First-principles data

crystal & space group & case & functional & remark & result \\
\hline
monoclinic zirconia & P2$_1$/c, #14 & arsenic-for-oxygen substitution, charge +1, on the O site with 3 Zr at 2.05 to 2.16 Å, atom: Zr with 6 O at 2.09 to 2.25 Å and 1 As at 2.54 Å, 2.4 Å from the defect & HSE06 ΔSCF on r2SCAN geometries & such values missed their lab check, which had only other elements; less sure, as charge may have moved towards the hole & E$_B$(Zr 3d) − E$_B$(Zr 3d, perfect crystal) -0.67 eV \\
a-In–Ga–Zn–O with cation ratio In:Ga:Zn = 1:1:4 & - & Zn atom (neighbours O at 1.94, 1.95, 1.98 and 1.99 Å; nearest metal Zn at 2.81 Å), non-defective cell, melt-quench realization 3 & HSE06 ΔSCF on r2SCAN geometries & not checked against measurements; a learned potential made the glass & core-electron binding energy shift ΔCEBE of Zn 2p from the Zn mean in the defect-free film -0.05 eV \\
a-In-Ga-O (cation ratio In:Ga = 1:5) & - & H atom (neighbours Ga at 1.61 Å (which has 4 O), Ga at 2.03 Å (5 O); nearest O at 2.56 and 2.56 Å) at an O vacancy holding one H (charge -1; as H on metal; the missing O was bonded to 3 Ga; nearest metals Ga at 1.9 Å, Ga at 2.0 Å, Ga at 2.6 Å, Ga at 3.2 Å and Ga at 3.4 Å) & HSE06 on r2SCAN geometries & such values missed their lab check, which had only other elements; a learned potential made the glass; metals trap two of the electrons, and in HSE06 such forms are almost never as stable as charge +1 & nuclear quadrupole coupling constant C_Q of ²H 0.082 MHz; EFG asymmetry parameter η 0.09 \\
a-In–Ga–Zn–O with cation ratio In:Ga:Zn = 1:4:1 & - & Zn atom (bonded to 4 O at 1.91 to 2.04 Å), non-defective cell, melt-quench realization 2 & LAK on r2SCAN geometries & such values missed their lab check; a learned potential made the glass & ⁶⁷Zn quadrupolar coupling constant C_Q 25.7 MHz \\
polar o-Hf$_{0.5}$Zr$_{0.5}$O$_2$ with 12.5% of the cations replaced by Sb and 3.12% of the O sites left vacant as compensation & - & zero stress, single Hf$_{14}$Zr$_{14}$Sb$_4$O$_{62}$ SQS, homogeneous polarization switching via the tetragonal phase & r2SCAN meta-GGA & not checked against measurements & ferroelectric switching barrier 51.0 meV per formula unit; total energy change on polarization reversal with the dopant configuration frozen 26.7 meV per formula unit; spontaneous polarization P$_s$ (half the switched charge along c) 34.8 μC cm⁻² \\
an isolated pair of neutral Co and Lu atoms & - & lowest electronic state found, classical scattering by the repulsive part of the potential, by centre-of-mass energy & scalar-relativistic ωB97M-V & not checked against measurements & cross section for momentum transfer at an energy of 100 eV 3.83 Å²; cross section for momentum transfer at an energy of 300 eV 2.54 Å²; cross section for momentum transfer at an energy of 1000 eV 1.51 Å²; cross section for momentum transfer at an energy of 3000 eV 0.843 Å² \\
interstitial O in amorphous In-Zn oxide (In:Zn = 1:3) & - & at a site where it rests at charge 0 as a peroxide ion, with O bonded to Zn at 2.12 Å, In at 2.16 Å, and O bonded to Zn at 1.99 Å, Zn at 2.04 Å, Zn at 2.13 Å & r2SCAN meta-GGA & a learned potential made the glass; not checked against measurements, and a related check on crystals missed; one site in one model & ε(2-/0) − E$_v$ 0.42 eV \\
non-crystalline SiO$_2$ with 4.1 surface OH groups per square nanometer & - & reaction [C2H2N3]* + Mo(CO)6 → [C2H2N3]Mo(CO)5* + CO at a full inhibitor layer of 1,2,4-triazole (bound by triazole + OH* → C2H2N3* + H2O; 3.4 per nm²), 1.45 nm² surface unit cell & ωB97M-V//r2SCAN+rVV10 & not checked against measurements; one patch of a glass that a learned potential made; the slab has a lower form & energy of the adsorbed products relative to the separated reactants -0.14 eV; net reaction energy with reactants and products at infinite separation 0.06 eV \\
hydrogen-terminated silicon (110) with one Si-H bond per top-layer atom & - & etch step (*Si)(*SiH)2SiF + HF(g) → (*Si)(*SiH)SiF2 + *SiH2 (HF breaking the Si-Si chain bond), 1.25 nm² supercell & RPBE//r2SCAN+rVV10 & not checked against measurements & E$_{ads}$ of the reactant (negative if bound) -0.09 eV; ΔE (separated reactants → product) 0.25 eV \\
gaseous HfF3(PMe3) & - & name: trifluoro(trimethylphosphine)hafnium & ωB97M-V//ωB97X-D3(BJ) & not checked against measurements & IE_ad 5.27 eV \\
tetragonal PdHf$_2$ & I4/mmm, #139 & - & r2SCAN + Boltzmann transport with electron-phonon scattering & this method missed its lab check & ρ$_{ph}$ along the a axis at 295 K 15.9 uOhm cm; ρ$_c$(295 K), phonon-limited 19.0 uOhm cm; 295 K lattice-scattering resistivity ρ$_{ph}$ (harmonic mean over the three principal axes) 16.8 uOhm cm; electron mean free path at 295 K, ρλ/ρ$_{ph}$ 7.19 nm \\
amorphous InGaZnO4 of low density (4.75 g/cm³) & - & Zn atom (bonded to 3 O; 2.95 Å from the defect) at an O vacancy holding one H (charge -1; as H on metal; the missing O was bonded to 3 In; nearest metals In at 2.0 Å, In at 2.6 Å, In at 2.9 Å, Zn at 3.1 Å and In at 3.6 Å) & HSE06 on r2SCAN geometries & such values missed their lab check; a learned potential made the glass; metals trap two of the electrons, and in HSE06 such forms are almost never as stable as charge +1 & ⁶⁷Zn quadrupolar coupling constant C_Q 52.4 MHz \\
an adlayer of C6H6 on Mo(111) & - & 1.55 nm² cell & rev-vdW-DF2 & - & Φ at 2.6 adsorbates per nm² 3.49 eV; mean Bader charge per adsorbate at 2.6 per nm² -0.95 e \\
the aqueous cleavage of the Ta-N bond of TaO(OH)2-NHTaO(OH)2 (a cluster model of the oxidised surface of a nitride of Ta) by HO2⁻ (keeping its O-O bond) & - & 3 further explicit waters, etchant at 1 mol/L, a path on which the metal first binds the new group & LC-ωPBE-D3(BJ)/SMD//B3LYP-D4 & this method missed its lab check; includes the metal's uptake of water; the metal may hold too few waters; forms with a further bridge, which can be much lower, were left out & ΔG$_{RC}$ relative to isolated reactants (T = 25 °C) -165.3 kJ mol⁻¹; Gibbs free energy of the first transition state (Ta-O bond formation and H transfer) relative to the separated reactants at 25 °C -111.1 kJ mol⁻¹; ΔG(INT) relative to isolated reactants (bond unbroken, new metal-bound group other than H₂O, T = 25 °C) -177.7 kJ mol⁻¹; ΔG(isolated reactants → transition state 2) for cleavage of the Ta–N bond at 25 °C -125.3 kJ mol⁻¹; G(product complex) − G(separated reactants) at 25 °C -177.6 kJ mol⁻¹ \\
polar o-HfO$_2$ with 6.25% of the cations replaced by Al and 1.56% of the O sites left vacant as compensation & - & -2% biaxially strained (001) film, disorder represented by a single Hf$_{30}$Al$_2$O$_{63}$ SQS, concerted polarization flip along the tetragonal pathway & r2SCAN meta-GGA & the same calculation in r2SCAN+rVV10 missed its lab check; real films switch at far lower fields & E$_c$,int from the path's maximum slope, forward direction 20.7 MV/cm; intrinsic coercive field from max. dE/dP along the path, backward switching 11.8 MV/cm \\
lone Se adatom on free-standing Cairo-pentagonal monolayer PdSe$_2$ & - & - & r2SCAN+rVV10+SOC & such values missed their lab check & ε(0/1+) − E$_v$ -0.63 eV; donor ionization energy (0/1+) 2.24 eV; vacuum-aligned ε(+1/0) -6.24 eV; acceptor ionization energy (1-/0) 1.79 eV; E$_c$ − ε(1-/0) -0.19 eV; vacuum-aligned ε(0/-1) -3.81 eV \\
isolated Co atom on substrate-free 1T-SnS$_2$ single layer with a cross-layer S vacancy pair on nearest-neighbour top and bottom sites & - & - & HSE06+rVV10 on r2SCAN+rVV10 geometries & the same calculation in r2SCAN+rVV10 missed its lab check & binding energy at the most stable site, relative to the free atom (positive = bound) 3.44 eV; ΔE$_{TS}$ for atom permeation, referenced to the gas-phase atom -2.18 eV; most favorable site energy, adatom on the perfect sheet as reference -0.51 eV; ΔE$_{TS}$ for passing through the sheet (ref. adatom on pristine sheet) 0.74 eV \\
gaseous Fe(dmamp)3 & - & dmamp: 1-dimethylamino-2-methyl-2-propoxo & r2SCAN-D4//PBE0-D3(BJ) & - & energy of the quartet relative to the sextet 45.3 kJ/mol \\
clean Pt(111) surface & - & pyridine adsorbed, A = 1.07 nm², P = 10 Pa & transition-state theory on r2SCAN+rVV10 & its electronic state is in doubt & log10 of the fractional coverage of physisorbed or chemisorbed intact molecules in equilibrium with the gas at 250 °C, not counting reactions 0.0 \\
gas-phase dissociative electron attachment e⁻ + Hf(EtCp) → Hf + EtCp⁻ & - & - & PBE0-D3(BJ)//ωB97X-D3(BJ) & not checked against measurements; an atom's spin-orbit lowering may be too small & 0 K thermochemical threshold energy 2.61 eV \\
RuAl & Pm-3m & Zn on Al's site & PBEsol + defect scattering theory & not checked against measurements & residual resistivity increase per at.% of defects, dilute limit 1.74 μΩ cm per at.% \\
O vacancy near the a-HfO$_2$/monolayer-WSe$_2$ interface & - & d = 6.3 Å from interface 2 into a-HfO$_2$, local coordination 3 × Hf & TASK & one site in one model; a metastable level in HSE06; the glass itself may hold the carrier; the same calculation in HSE06 missed its lab check & E$_t$ − E$_V$ (+1/0, ML WSe$_2$) 1.46 eV \\
(0001)-oriented α-Al$_2$O$_3$ with its surface hydroxylated to 15.3 bridging OH per nm² & - & surface O atom (bonded to 2 Al, and to Hf of the adsorbate; accepting an H bond from O; level with the adsorbate-free surface's top heavy atom) beside the adsorbed product of the step O-H* + HfBr4 → O-HfBr3* + HBr, coverage = 0.73/nm2 & r2SCAN+rVV10 & the product may have lower forms & minimum O–Al bond length 1.83 angstrom; maximum O–Al bond length 1.95 angstrom; surface–adsorbate O–Hf bond length 1.97 angstrom; H···A distance as acceptor A in O–H···A 2.25 angstrom \\
gaseous Si(SiH3)Cl⁻ & - & doublet, anion of: chloro(silyl)silicon & ωB97X-D3(BJ) & - & zero-point energy E$_{ZP}$ 0.693 eV; lowest harmonic wavenumber ν̃_min 116 1/cm; highest harmonic frequency 2121 1/cm \\